First-principles data

Within HSE06 hybrid DFT, a vacancy–Ga defect pair (VMg–GaMg) in rock-salt MgO (charge +1, spin 1, about C2v symmetry, nucleus: Mg with 6 O at 2.06 to 2.14 Å, 2.14 Å from the atom with the most spin, mean of 4 alike) (remark: the isotropic part lacks core polarization) is found to have an isotropic part of the ²⁵Mg hyperfine tensor of 1.06 MHz and an anisotropic ²⁵Mg hyperfine coupling constant b (A∥ = a + 2b) of -0.11 MHz.